We ran LAK with a full core hole on r²SCAN geometries on an O atom (of a hydroxyl; neighbours Ga at 1.90 Å (which has 4 O), Zn at 1.99 Å (4 O); H at 0.966 Å; 0.97 Å from the defect) at interstitial H (charge +1; as a hydroxyl; nearest metals Ga at 2.4 Å, Zn at 2.5 Å, Zn at 2.6 Å, Zn at 3.1 Å and Ga at 3.2 Å) in a-In–Ga–Zn–O with cation ratio In:Ga:Zn = 5:1:3 (1 eV broadening, energy scale calibrated to ZnO's measured peak) (remark: such values missed their lab check; a learned potential made the glass; includes a lasting rearrangement of the glass) and found that its O K-edge absorption onset at a cross section of 0.25 Mb is 533.45 eV, its center of gravity of the O K-edge absorption from 528 to 548 eV is 539.33 eV, its energy of the 1st of 3 peaks in the oxygen K-edge X-ray absorption spectrum is 536.2 eV, its O K-edge NEXAFS peak energy (2nd peak out of 3) is 539.7 eV and its energy of the 3rd of 3 absorption maxima at the oxygen K edge is 546.1 eV.

We ran BEEF-vdW on rev-vdW-DF2 geometries on an ordered monolayer of the thiol C11H22S (R-SH → RS* + H*, R = undec-10-enyl, H* on a surface anion) on bare anatase TiO2(101) (3.45 molecules per nm², 2 per cell) (remark: not checked against measurements; protons moved, so the layer isn't quite the equation's product) and found that its per-molecule reaction energy ΔE_r (from the uncoated surface and gaseous reactant, ΔE_r < 0 favorable) is -1.16 eV.

When W at the Σ7 (321)[-111] symmetric tilt grain boundary in bcc Mo (substituting on the most compressed Mo site, one solute atom per 0.93 nm²) is calculated with r²SCAN (remark: this method missed its lab check), the solute binding energy relative to a substitutional site in bulk Mo, negative if bound is 0.10 eV.

We ran B2GP-PLYP-D3(BJ)//ωB97X-D3(BJ) on the Nb(OH)3⁻ + O dissociation channel of electron attachment to an isolated NbO(OH)3 molecule (remark: not checked against measurements; spin-contaminated) and found that its 0 K thermochemical limit for the reaction is 7.76 eV.